According to r2SCAN, SrRhGa₂ (R3̄m) has a CIE 1976 lightness of 77, a CIE a* of 3, a CIELAB yellow-blue coordinate b* of 2 and a chroma in the CIE L*a*b* colour space of 3.
At the r2SCAN level, Ru-99 Mossbauer data on Ti₂RuAl (P4/mmm) shows an isomeric shift of ruthenium referred to Ru metal of 0.06 mm/s, an e²qQ for Ru of -0.12 mm/s, a Ru-site V_zz of -1.49 ×10²¹ V/m² and an asymmetry parameter η of the Ru EFG tensor of 0.00.
According to r²SCAN+rVV10, Cs2MgU2S6 (C2/m) has a U spin moment magnitude (with SOC) of 1.78 μ_B and a net spin magnetisation including spin-orbit coupling of 3.76 μB per formula unit.
According to r2SCAN, Ho₂Pt₉Ge₃ (C2/c) has a ρλ along the worst axis of 60.5 ×10⁻¹⁶ Ω m².
At the r²SCAN+rVV10 level, Fr₂CuTaS₄ (Fddd) shows an avg. Bader vol. (Fr) of 42.5 Å^3, an avg. Bader vol. (Cu) of 13.8 Å^3, an avg. Bader vol. (Ta) of 14.3 Å^3 and an avg. Bader vol. (S) of 33.7 Å^3.
At the r²SCAN+U shifted to the HSE06 gap level, La₂MnVO₆ (P2₁/c) shows a principal refractive index at 589 nm (axis nearly normal to the ab plane) of 2.77, a principal refractive index at 589 nm (5° from a) of 3.13 and a refractive index n along [010] at λ = 589 nm of 3.15.
At the r²SCAN+rVV10 level, Ag₂ScAlSe₄ (Pmn2₁) shows a mean Bader charge on silver atoms of 0.33 e, a mean Bader charge on scandium atoms of 1.78 e, a mean Bader charge on aluminum atoms of 2.23 e and a mean Bader charge on selenium atoms of -1.17 e.
At the r2SCAN level, Sr2Zn4InSi3 (P-4m2) shows a bulk elastic modulus of 66 GPa.
At the r²SCAN+rVV10 level, C₃₅H₂₄N₂O₁₄Rh₂ (P1̄) shows a N-site V_zz of -7.55 ×10²¹ V/m², an asymmetry parameter η of the N EFG tensor of 0.36, a magnitude of e²qQ/h at the N site of 3.73 MHz, a highest zero-field quadrupole resonance frequency of the N nuclei of 3.14 MHz, a Rh-site V_zz of -16.1 ×10²¹ V/m² and an asymmetry parameter η of the Rh EFG tensor of 0.27.
At the r2SCAN level, Ti₄CrCo₁₀Ge₅ (R3̄m) shows an average volume per atom of 12 Å^3/atom.
At the r2SCAN level, ScZr₅In₂ (Pbam) shows a CIE 1976 lightness of 80, a CIE a* of 1, a CIELAB yellow-blue coordinate b* of 6 and a chroma in the CIE L*a*b* colour space of 6.
According to r2SCAN, V₄AuC₂S (P6̄m2) has an ε_2 at 0.5 eV excluding the intraband (Drude) term of 117, an ε_2 at 0.75 eV excluding the intraband (Drude) term of 53, an ε_2 at 1 eV excluding the intraband (Drude) term of 54, an ε_2 at 1.25 eV excluding the intraband (Drude) term of 36, an ε_2 at 1.5 eV excluding the intraband (Drude) term of 25 and an ε_2 at 2 eV excluding the intraband (Drude) term of 24.
At the r²SCAN+rVV10 level, Ba₃Au₈Bi₃ (C2/m) shows an avg. Bader vol. (Ba) of 25.8 Å^3, an avg. Bader vol. (Au) of 25.5 Å^3 and an avg. Bader vol. (Bi) of 27.5 Å^3.
According to HSE06, C2H14N2O6P2 (P21/c) has a theoretical direct band gap of 7.90 eV and a theoretical band-gap energy (incl. SOC) of 7.90 eV.
According to r2SCAN, Rh₁₂IrPt₃ (P4/mmm) has a ρλ along the worst axis of 5.40 ×10⁻¹⁶ Ω m².
At the r2SCAN level, TiWMnFe (F4̄3m) shows a total magnetic moment per atom of 0.0 μB per atom.
According to r²SCAN+U shifted to the HSE06 gap, Sr2CoSi2O7 (P-421m) has a long-wavelength limit of the optical refractive index n_∞ of 1.68, a high-frequency dielectric constant of 2.82, a 589 nm refractive index of 1.70, a zero-frequency electronic birefringence Δn(0) of 0.001, a birefringence (λ = 589 nm) of 0.003 and a reciprocal dispersive power of 55. When it is measured, the refractive index is 1.6487 (at 589 nm, middle principal value).
According to r2SCAN, Mg₈Ir₂In (Cm) has a ρλ along the worst axis of 22.7 ×10⁻¹⁶ Ω m².
According to r²SCAN+rVV10, La₆Bi₃Sb₂Se (C2/m) has a ρλ along the worst axis of 59.4 ×10⁻¹⁶ Ω m².
According to r2SCAN, SrLa₇Cu₃ZnO₁₆ (P1) has a magnitude of e²qQ/h at the Zn site of 22.5 MHz and a highest zero-field quadrupole resonance frequency of the Zn nuclei of 6.75 MHz.
According to r2SCAN, LaMg₄Ni₂ (P4₂/mnm) has a rigidity modulus of 22.3 GPa, a modulus of elasticity of 59.1 GPa, a Poisson's ratio of 0.32, a ρ of 4.19 g cm⁻³, a bulk modulus −V(∂P/∂V) of 55.4 GPa and an elastic anisotropy (universal index) of 2.4.
According to r²SCAN+rVV10, Cs₂TlIn₃I₆ (C2/m) has a Cs-site V_zz of -3.33 ×10²¹ V/m², an asymmetry parameter η of the Cs EFG tensor of 0.97, a magnitude of e²qQ/h at the Cs site of 0.276 MHz, a highest zero-field quadrupole resonance frequency of the Cs nuclei of 0.053 MHz, a Tl-site V_zz of -10.7 ×10²¹ V/m² and an asymmetry parameter η of the Tl EFG tensor of 0.26.
At the r²SCAN+rVV10 shifted to the HSE06 gap level, YInSnBr6 (P312) shows a threshold energy for direct absorption of 1 per micrometer of 3.57 eV, a theoretical absorption edge offset above E_g of 0.12 eV, a threshold energy for direct absorption of 10 per micrometer of 3.90 eV, an α_direct at λ = 589 nm of 0.00 per μm and an ideal solar cell efficiency for a 0.5 μm thick absorber with direct absorption only of 1.0 %.
According to r²SCAN+rVV10, RbTl₂Sn₂I₇ (Imm2) has a Sn-site V_zz of -5.91 ×10²¹ V/m² and an asymmetry parameter η of the Sn EFG tensor of 0.69.